DFT results

crystal, space group, system, method, remark, result
cleavage of HI* to H* + I* on Ir(111) with a preadsorbed F adlayer of areal density 13.6 nm⁻², -, simulation cell of 1.03 nm² in the surface plane, rev-vdW-DF2, -, "stretched I-H bond length in the TS geometry (bond breaking) 1.77 Å; transition-state imaginary-mode wavenumber with immobile slab atoms, sign dropped 671 cm-1; q_Bader(ads) at the TS 0.66 e; ZPE correction to the forward barrier -0.07 eV"
a-GaZnO (Ga:Zn = 1:5), -, "O atom (bonded to 1 Ga and 3 Zn; 2.99 Å from the defect) at an O vacancy (charge +2; the missing O was bonded to 1 Ga and 2 Zn; nearest metals Zn at 2.2 Å, Zn at 2.3 Å, Ga at 2.7 Å, Ga at 3.1 Å and Zn at 3.3 Å)", r²SCAN, "such values missed their lab check; a learned potential made the glass; includes a lasting rearrangement of the glass; the sign means little, as η is near 1", electric quadrupole coupling constant C_Q of the O-17 nucleus 3.24 MHz; quadrupole asymmetry parameter η 0.92
reaction Ru(C6H6)(tmm)(g) + 4 CH3CH(CH3)OH(g) → Ru(s) + 4 CH3C(CH2)OH(g) + 5 C2H4(g), -, tmm: trimethylenemethane, ωB97M-V with measured sublimation enthalpies, this method missed its lab check, ΔH_rxn(298 K) 3.55 eV
alpha-quartz silica, -, "carbon–vacancy defect pair (C_Si–V_O), M_tot = 0 μ_B at q = +2, M_tot = 1 μ_B at q = +1, metastable state at q = +1", HISS, one charge is never the lowest (negative U); an unsure charge correction, generalised configuration coordinate offset ΔQ between the +2 and +1 charge states 2.56 amu^½ Å; maximum atomic displacement between charge states +2 and +1 0.37 Å
amorphous GaF3, -, "reaction Ga(C2H5)2* + F* + C2H6(g) → Ga(C2H5)3* + HF(g) at a top Ga atom (originally bonded to 5 F), 1.39 nm² cell", r2SCAN+rVV10, not checked against measurements; a state may be metastable; one site of one small amorphous model, reaction energy of the ligand's uptake 1.85 eV
pristine (10-10)-oriented slab of wurtzite-phase ZnO, -, "F atom (in F5Mo; bonded to Mo, and to Zn of the surface; F-Mo 2.01 Å, F-surface Zn 1.94 Å) of reacted MoF6 (split into F5MoO (with O from the slab, on Zn) and F (on Zn)), θ = 0.75 nm⁻²", r2SCAN ΔSCF on r2SCAN+rVV10 geometries, "its lab check passed, but had no case like this; other products may be lower", "F 1s core-level binding energy (CLBE, from the surface's pre-adsorption vacuum level, aligned to one measured peak) 690.86 eV"
4H-silicon carbide, -, "ruthenium interstitial defect (Ru_i), 4H polytype, charge -1, spin 1/2, about C1 symmetry, nucleus: Si with 4 C at 1.86 to 2.00 Å and 1 Ru at 2.29 Å, 2.29 Å from the atom with the most spin", DD-PBE0 on HSE06 geometries, -, net unpaired spin inside the atomic Voronoi polyhedron 0.005 electrons
alpha-Al2O3, R-3c, "interstitial Ni, charge +3, spin 1/2, about Ci symmetry, nucleus: Al with 6 O at 1.80 to 2.12 Å, 2.85 Å from the atom with the most spin, mean of 2 alike", DD-PBE0 on HSE06 geometries, the isotropic part lacks core polarization, a_iso(²⁷Al) -3.11 MHz; axial part b of the aluminum-27 hyperfine interaction (A∥ = A_iso + 2b) 0.75 MHz
reaction NiCl2(g) + H2O(g) → Ni(s) + 1/2 O2(g) + 2 HCl(g), -, -, optB88-vdW//rev-vdW-DF2, "this method missed its lab check, putting depositions too far uphill", "ΔE_rxn (electronic) 1.11 eV; ΔG_rxn (200 °C, each gas at 1 bar) 0.82 eV; ΔG_rxn (300 °C, each gas at 1 bar) 0.79 eV; ΔG_rxn (400 °C, each gas at 1 bar) 0.76 eV"
single Cl atom inserted into amorphous Mo2C, -, "in one cell, at the highest saddle of the easiest endless path, with nearby atoms Mo 2.25, Mo 2.30, Mo 2.32, Mo 2.38, C 2.56, Mo 2.72, Mo 2.86 Å away, without zero-point energy", RPBE on rescaled r2SCAN geometries, "not checked against measurements; the glass itself settled at a site, which makes this unsure; a most stable site has a host atom moved to another place, and a lower one may have been missed; for H in metallic glasses such barriers are mostly above the measured ones; a learned potential made the glass", diffusion activation energy 2.68 eV
Si dangling bond back-bonded to three Si atoms near the Al2O3/Si(001) interface, -, "0.5 Å into the Si from interface 2, the lower (001) face of Si against Al2O3, total charge 0, reaction: among the atoms of Si• + HCl, a step that breaks O-H", r²SCAN, "one path at one site in one model; a more direct path may be much lower; the start was held apart, and is no minimum; more than one step, with one saddle converged; the path dips below its end; the start differs between HSE06 and r2SCAN; only H's modes are counted; not checked against measurements", "ZPE correction to the forward barrier (H) -0.133 eV; ΔE_ZPE‡ (forward, D) -0.094 eV; ZPE correction to the reverse activation energy (H) 0.101 eV; zero-point correction to the reverse barrier with deuterium 0.071 eV; ZPE correction to the reaction energy (H) -0.234 eV; difference in zero-point energy between products and reactants, with deuterium -0.165 eV"
Al2Ti, Cmmm, "interstitial C next to a vacancy of Al, vacancy on the 2d Al site, in a hole beside the vacant site, with the a axis shorter than b", RPBE, not checked against measurements; probably only metastable against splitting into two defects, defect formation energy relative to the lowest-energy C site at the Al-rich limit where a native defect becomes spontaneous 2.15 eV; defect formation energy relative to the lowest-energy C site at the Ti-rich limit where a native defect becomes spontaneous 1.45 eV; relative formation energy of C (most stable site = 0) at chemical potentials midway between the two limits 1.80 eV
beta-Si3N4, P63/m, "Hf on Si's site next to O on N's site, charge 0, spin 1/2, on the N site with 3 Si at a mean 1.73 Å, about Cs symmetry, nucleus: Si with 1 O at 1.70 Å and 3 N at 1.70 to 1.75 Å, 2.96 Å from the atom with the most spin", HSE06, this charge is never the stable one, net unpaired spin inside the atomic Voronoi polyhedron 0.015 electrons; s-orbital spin population in the atom's PAW sphere 0.001 electrons; p-orbital spin population in the atom's PAW sphere 0.001 electrons; d-orbital spin population in the atom's PAW sphere 0.005 electrons
inward F diffusion step at the NiSi(111) surface terminated by Ni and Si, -, "cell axes with b < a < c, weakest-bound atom of 5.2 F/nm² adsorbed (4 per cell), the other adatoms kept on the surface, from the most stable surface site into the most stable site within the top 2.15 Å", r2SCAN+rVV10 on rescaled rev-vdW-DF2 geometries, "not checked against measurements; a whole plane shifted sideways, so it may depend on the slab's size; the saddle leads to a state with another adatom moved", overall energy barrier without zero-point correction 4.47 eV
monoclinic hafnium oxide, P21/c, "lithium atom occupying a hafnium lattice site (Li_Hf), charge -3, C1 symmetry, atom: the defect's Li, with 4 O as neighbours", HSE06 at r2SCAN's lattice, -, largest wavenumber from the one-atom partial Hessian (rest of the lattice frozen) 397 cm-1
hydroxylated monoclinic ZrO2(001) (bridging OH density 7.5 nm⁻²), -, "band of the Zr-O stretch of OH bonded to two Zr (mixed with the bend of OH bonded to two Zr; one mode per cell) at the reacting site after the step O-H* + MoO2Cl2 → O-MoO2Cl* + HCl, lateral cell size 1.1 nm²", r2SCAN+rVV10, "the product may have lower forms; less sure, as it couples to atoms that were held", proportion of the band due to the named motion 56 %